First-principles data

When hydroxylated α-quartz SiO2(0001) (9.7 geminal silanols/nm²) after adsorption of 4.2 HCl/nm² (1.44 nm² supercell) is calculated with r²SCAN+rVV10, the ⟨q_Bader⟩ before modification, surface O sites taking up 1 added H is -1.47 e and the post-modification mean Bader charge of surface O bound to 1 added H is -1.45 e.

When tetragonal (P42/nmc) Hf0.5Zr0.5O2 with Zn on 3.12% of the cation sites and compensating vacancies on 1.56% of the O sites (clamped to the polar phase's (001) plane at 0% biaxial strain, in its own lowest orientation, one quasi-random Zr16Hf15ZnO63 cell) is calculated with DFT (LDA) (remark: not checked against measurements), the shortest pseudocubic lattice parameter is 4.995 Å, the median of the three pseudocubic lattice parameters is 5.014 Å and the longest pseudocubic lattice parameter is 5.190 Å.

We ran RPA@PBEsol//r²SCAN+rVV10 on oxygen adatom on a clean tungsten (110) surface (surface coverage 0.88 /nm²) (remark: not checked against measurements; the RPA's k-mesh may be too coarse) and found that its E_ad (negative values indicate attraction to the surface) is -6.61 eV.

When the isolated neutral Li–Pb diatomic system (lowest-energy electronic solution found, classical scattering integral over the repulsive part of the pair potential, energy as E_CM) is calculated with scalar-relativistic MP2 (remark: not checked against measurements), the σ_m at 100 eV is 2.46 Å², the σ_m at 300 eV is 1.31 Å², the σ_m at 1000 eV is 0.574 Å² and the σ_m at 3000 eV is 0.241 Å².

We ran rev-vdW-DF2 on the elementary step cyclo[CCH(O)CHCHCHCH]* + O* -> cyclo[CCH(O)CCHCHCH]* + OH* on the Mo(111) surface (remark: this method missed its lab check) and found that its E_act vs. separately adsorbed reactants is 1.57 eV.

We ran scalar-relativistic PBE0 on the isolated neutral P–Sb diatomic system (lowest state found, head-on (180° c.m. scattering), c.m. energies) (remark: not checked against measurements) and found that its minimum internuclear distance at a collision energy of 1 eV is 1.758 Å, its minimum internuclear distance at a collision energy of 3 eV is 1.695 Å, its minimum internuclear distance at a collision energy of 10 eV is 1.555 Å, its minimum internuclear distance at a collision energy of 30 eV is 1.346 Å, its minimum internuclear distance at a collision energy of 100 eV is 1.054 Å and its minimum internuclear distance at a collision energy of 300 eV is 0.806 Å.

We ran r²SCAN+rVV10 on ZrO2 with the monoclinic P21/c structure, Lu acceptors on 6.25% of the cation sublattice, O-site vacancies (1.56%) providing charge compensation (on a (001) polar-phase template at +2% epitaxial strain, in its own energetically favored orientation, one Zr30Lu2O63 quasirandom configuration) and found that its volume per cation site is 35.45 Å^3 and its in-plane film stress, averaged over the two in-plane directions (tensile > 0) is 0.0 GPa.

When an O atom (neighbours Ga at 1.86 Å (which has 4 O), Ga at 1.87 Å (4 O), In at 2.17 Å (6 O)) in amorphous In-Ga-Zn oxide (In:Ga:Zn = 2:2:1) (defect-free, quenched sample 8) is calculated with HSE06 ΔSCF on r²SCAN geometries (remark: not checked against measurements; a learned potential made the glass), the ΔBE(O 1s) relative to the O mean in the defect-free film is 0.71 eV.

We ran DFT-r2SCAN on B substituting for Si at the coincidence interface of tetragonal WSi2(110) with N-terminated TiN(111) (one solute atom per 0.71 nm², matched at 4:9 surface cells, rotated by 0.2°, TiN strained by 1.2% and 0.4%) (remark: not checked against measurements; an idealized interface, with no sites tried inside the TiN) and found that its solute energy on the TiN fracture surface minus that on a substitutional site in bulk WSi2 is 1.12 eV.

We ran PBEsol at r²SCAN's lattice on N on the O site next to H in an interstitial position in c-indium oxide (charge 0, C1 symmetry, local vibrational mode: the 3rd highest of 4, a bend or wag of H across its bond to N) and found that its harmonic frequency is 778 cm-1.

We ran scalar-relativistic r²SCAN on the isolated neutral Mg–Tc diatomic system (pair energy minus the sum of the isolated-atom energies, lowest state found) (remark: not checked against measurements) and found that its interaction potential at an internuclear distance of 0.2 Å is 9576.2 eV, its interaction potential at an internuclear distance of 0.25 Å is 5885.0 eV, its interaction potential at an internuclear distance of 0.3 Å is 3834.7 eV, its interaction potential at an internuclear distance of 0.35 Å is 2638.6 eV, its interaction potential at an internuclear distance of 0.4 Å is 1896.3 eV and its interaction potential at an internuclear distance of 0.45 Å is 1389.8 eV.

We ran optB88-vdW//rev-vdW-DF2 on the splitting of surface-bound NH3 into surface-bound NH2 and one hydrogen adatom on iridium (111) precovered with methylcyclopentadienyl at an areal density of 1.2 nm⁻² (supercell area of 1.61 nm²) (remark: the same calculation in rev-vdW-DF2 missed its lab check on clean surfaces' barriers; any barrier to entering the layer is left out) and found that its TS energy vs. gas-phase reactant is 0.19 eV.

When Ta substituting for one Ru atom in the first layer of the Ru(0001) surface is calculated with RPBE on rescaled rev-vdW-DF2 geometries (remark: the same calculation in rev-vdW-DF2 missed its lab check on pure metals), the Ta-for-Ru substitution energy vs. solid tantalum and ruthenium is -0.89 eV and the impurity segregation energy, E(this site) − E(same site type 4.2 Å deep) is -0.26 eV.

We ran optB88-vdW//rev-vdW-DF2 on the reaction CH3NH2* → CH3NH* + H* on Si-terminated HfSi(210) (axes b < c < a) (remark: not checked against measurements) and found that its reaction energy with each species adsorbed separately is 0.39 eV.

When the reaction OH(surface) + HBr(g) → Br(surface) + H2O(g) on hydroxylated anatase TiO2(001) with a terminal OH coverage of 4.7 per nm², in which 3.1 OH per nm² have been replaced by Br (1.28 nm² supercell) is calculated with r²SCAN+rVV10 (remark: not checked against measurements), the average ΔE of reaction over the coverage range from zero to the present coverage is -0.11 eV and the average ΔE of reaction over the coverage range from 1.6 per nm² to the present coverage is -0.09 eV.

We ran r²SCAN + defect scattering theory on calcium monosilicide (CaSi) [Cmcm] (remark: not checked against measurements; this defect holds the excess only below a site fraction of about 2e-04 at 400 °C) and found that its residual resistivity per at.% excess Si in the dilute limit, with Ca vacancies as the compensating defect is 67.2 uOhm cm.

We ran DFT-r2SCAN on a free-standing (001) slab, 1.77 nm thick, of niobium arsenide (NbAs) [I41md] (12 atomic planes, different top and bottom terminations (top: Nb), ordered array of 8.3 N adatoms per nm² on the upper surface) and found that its adsorbate height h_N measured from the film's topmost atom is 0.97 Å and its shortest N–Nb adsorbate–substrate distance is 1.99 Å.

When an isolated pair of neutral V and Mn atoms (lowest electronic state found, classical scattering by the repulsive part of the potential, by centre-of-mass energy) is calculated with scalar-relativistic CCSD(T) (remark: not checked against measurements; less sure, as one determinant describes the pair poorly), the σ_m at 100 eV is 2.75 Å², the σ_m at 300 eV is 1.75 Å², the σ_m at 1000 eV is 0.988 Å² and the σ_m at 3000 eV is 0.500 Å².

When the aqueous Si(SiH3)F2-SiH3 + H2O reaction assisted by HF (Si–Si cleavage in a cluster model of silicon) (with 3 extra explicit water molecules and 1 M etchant, via an associative route) is calculated with ωB97M-V/C-PCM//B3LYP-D4 (remark: this method missed its lab check; the change with temperature is unreliable), the log10 of the reaction rate per bond in 1/s from the Eyring equation at 80 °C with 1 M etchant is -5.5.

When the reaction SiMe2(NMe2)2 → SiMe2(NMe2)* + NMe2* (dissociative adsorption) on uncovered TiN(100) surface (1.16 nm² supercell) is calculated with r²SCAN+rVV10, the zero-point energy correction to the reaction energy from the separated reactants to the product is -0.03 eV.

When the etch step (*N)3Si(NH2) + HF(g) + NH3(g) → (*N)3SiF + NH3(g) + NH3(g) (HF replacing NH2, with NH3 as the proton's relay) on β-phase Si3N4 (10-10) surface functionalized with NH2 at 4.5 groups/nm² and NH at 4.5 groups/nm² (cell area 1.32 nm²) is calculated with transition-state theory on HSE06-D3(BJ)//r²SCAN+rVV10 (remark: r2SCAN+rVV10 missed its lab check on barriers), the log10 of the rate constant of crossing the barrier in s⁻¹ (from an intermediate, 25 °C) is -1.4, the log10 of the rate constant of crossing the barrier in s⁻¹ (from an intermediate, 250 °C) is 5.3 and the log10 of the rate constant of crossing the barrier in s⁻¹ (from an intermediate, 600 °C) is 9.0.

When Zn on the Ga site in IGZO (InGaZnO4) [P2/m] (cation-ordered cell, minimum-energy defect configuration for every charge state) is calculated with DFT-HSE06 (remark: the supercell may bias an open shell's anisotropy; not checked against measurements), the (+1/0) charge transition level above the VBM at -1.5% hydrostatic volume change is 0.038 eV, the (+1/0) charge transition level above the VBM at +1.5% hydrostatic volume change is 0.138 eV, the CTL (+1/0) referenced to the valence band edge, -2% in-plane biaxial strain on (001) is 0.123 eV, the CTL (+1/0) referenced to the valence band edge, +2% in-plane biaxial strain on (001) is 0.061 eV, the (+1/0) charge transition level above the VBM at -1% strain under uniaxial stress along [100] is 0.101 eV and the (+1/0) charge transition level above the VBM at +1% strain under uniaxial stress along [100] is 0.070 eV.

When the reaction HfI4 → HfI3* + I* on OH-terminated amorphous HfO2 (6.7 OH nm⁻²) (surface cell area 1.19 nm²) is calculated with rev-vdW-DF2//r²SCAN+rVV10 (remark: not checked against measurements; one patch of a glass that a learned potential made), the energy of the adsorbed products relative to the separated reactants is -2.04 eV.

When an antipolar Pbca ZrO2 (211) slab in vacuum (5 cation layers) (Miller indices referred to a 10.1 × 5.3 × 5.1 Å cell, under +3% biaxial strain, clean surfaces) is calculated with r²SCAN+rVV10 (remark: not checked against measurements; the k-mesh can miss a band edge), the energy from the valence band maximum to the vacuum level (average of both surfaces) is 6.95 eV, the electron affinity averaged over both surfaces is 2.67 eV and the calculated E_g (counting any surface states) is 4.28 eV.

When an Al atom (bonded to 3 Cl, and to N of the surface) of intact adsorbed AlCl3 on TaN(100) (cubic, clean, distorted) (at a coverage of 0.65/nm²) is calculated with RPBE ΔSCF on r²SCAN+rVV10 geometries (remark: its lab check passed, but had no case like this; the thin slab distorts; the surface is metastable, as it has a lower form; the slab is probably too thin, so it may be 0.4 eV off; its calibration, in a metal, may not carry over), the binding energy of the Al 2p3/2 photoemission line (zero at the Fermi level, calibrated using one measured line) is 75.29 eV.

When an O atom (of a hydroxyl; neighbours Ga at 1.95 Å (which has 4 O), Zn at 2.01 Å (4 O), In at 2.35 Å (5 O); H at 0.981 Å; 0.98 Å from the defect) at interstitial H (charge +1; as a hydroxyl; nearest metals Ga at 2.5 Å, Zn at 2.6 Å, Zn at 2.6 Å, Ga at 2.7 Å and In at 2.7 Å) in amorphous oxide with a metal composition of In:Ga:Zn = 1:1:2 is calculated with r²SCAN ΔSCF (remark: a learned potential made the glass; without the cell's charged background, about 0.2 eV higher per unit of positive charge), the ΔBE(O 1s) relative to the O mean in the defect-free film is 1.80 eV.

When a lone F ad-atom directly on GaN(10-10), with no layer in between is calculated with rev-vdW-DF2 (remark: not checked against measurements), the energy change on adsorbing an isolated atom on the surface (negative if bound) is -3.879 eV.

We ran PBEsol on rescaled r²SCAN geometries on the N–vacancy complex in titanium (Ti) [P63/mmc] (N coordinated by 6 Ti, vacancy formation energy included, N referenced to gas-phase N2) (remark: not checked against measurements; a site further from the vacancy may bind it more) and found that its dissolution energy neglecting zero-point vibrations is -1.84 eV and its E_sol incl. r2SCAN ZPE is -1.81 eV.

When the etch step (*Si)3SiH + CF3(g) → (*Si)3Si• + CHF3(g) (CF3• taking H) on H-Si(111) surface with each top Si atom singly terminated (cell area 1.15 nm²) is calculated with HSE06-D3(BJ)//r²SCAN+rVV10 with a ωB97M-V cluster correction (remark: not checked against measurements), the initial-state adsorption energy E_ad (negative for binding) is -0.15 eV, the ΔE_rxn with reactants and products at infinite separation is -1.27 eV, the E(adsorbed products) − E(separated reactants) is -1.40 eV and the desorption energy E_des of the volatile product is 0.13 eV.

When Au-for-N substitution in a suspended h-BN monolayer is calculated with rev-vdW-DF2, the equilibrium charge state at midgap is 0.00 e.

We ran r²SCAN+rVV10 on pseudomorphic Zn on Ag(110) (3 monolayers) (remark: two layers have merged into one denser, buckled layer) and found that its workfunction is 4.24 eV, its min. distance, first deposited layer to substrate silver atoms is 2.60 Å, its Bader charge q per atom, first atomic layer is 0.15 e and its top-layer spin magnetic moment per atom (Hirshfeld, absolute value) is 0.00 μB.

When a Ga atom (bonded to 6 O; to 5 O without the defect; 3.78 Å from the defect) at an O vacancy holding two H (charge 0; as two H on metals; the missing O was bonded to 3 Ga; nearest metals Ga at 1.7 Å, Ga at 1.9 Å, Ga at 2.1 Å, Ga at 2.9 Å and Ga at 3.2 Å) in amorphous Ga2O3 is calculated with LAK on r²SCAN geometries (remark: such values missed their lab check; a learned potential made the glass), the ⁷¹Ga quadrupolar coupling constant C_Q is 22.3 MHz.